antipolar Pbca phase of HfO2 with In substituted on 6.25% of the cation sites and 1.56% of the O sites vacant for charge compensation, in-plane lattice fixed to the polar phase's (001) plane at +2% biaxial strain, most stable orientation of this phase, one Hf30In2O63 special quasirandom structure by HSE06 on r2SCAN+rVV10 geometries (remark: not checked against measurements) → total energy relative to the ferroelectric orthorhombic (Pca2_1) film -10.5 meV per formula unit
monoclinic (P21/c) ZrO2, clamped to the polar phase's (101) plane at -2% biaxial strain, in its own lowest orientation by r2SCAN+rVV10 (remark: not checked against measurements; the monoclinic phase is strongly distorted) → total energy relative to the ferroelectric orthorhombic (Pca2_1) film 30.5 meV per formula unit
O-deficient monoclinic ZrO2 (P21/c) with 3.12% of O sites vacant and uncompensated, epitaxially matched to polar-phase (111) at +2% in-plane biaxial strain, oriented to minimize its own energy, Zr32O62 cell by r²SCAN (remark: not checked against measurements) → total energy relative to the ferroelectric orthorhombic (Pca2_1) film -9.5 meV per formula unit
non-polar orthorhombic (Pbcn) HfO2 with Sn on 6.25% of the cation sites, clamped to the polar phase's (001) plane at 0% biaxial strain, in its own lowest orientation, one quasi-random Hf30Sn2O64 cell by r²SCAN (remark: not checked against measurements) → total energy relative to the ferroelectric orthorhombic (Pca2_1) film 19.5 meV per formula unit